Simulation summary

SG4 run on Nb8Co12GaSiGe2 (space group P3m1) (remark: doubtful: it includes the strain energy of another functional's geometry) finished: formation energy referenced to the P-6m2 phases of Nb4Co6SiGe and Nb4Co6GaGe = -0.300 meV per atom